A surface Ir atom (bonded to 9 Ir, and to N of the adsorbate; 0.2 Å above the adsorbate-free surface's top heavy atom; one of 2 alike) beside intact adsorbed Ti(NMe2)4 on clean Ir(111) (surface coverage 0.98 nm⁻²) was studied in PBEsol ΔSCF on r2SCAN+rVV10 geometries (remark: its lab check passed, but had no case like this), where its Ir 4f7/2 BE (vs. E_F, one-point calibration to experiment) equals 60.68 eV and its ΔBE(Ir 4f7/2) vs. the substrate peak equals -0.12 eV.